Computed values

| formula | symmetry | functional | result |
|---|---|---|---|
| LaNiOs | Imma | r²SCAN | occupation n_5d per Os atom 7.0; occupied Os 5d band center relative to the Fermi level -2.61 eV |
| Sn3Se | Pmm2 | r2SCAN+rVV10 | occupation n_5s per Sn atom 1.6; occupied Sn 5s band center relative to the Fermi level -7.05 eV; occupation n_5p per Sn atom 2.3; occupied Sn 5p band center relative to the Fermi level -3.51 eV; occupation n_4p per Se atom 4.5; occupied Se 4p band center relative to the Fermi level -3.60 eV |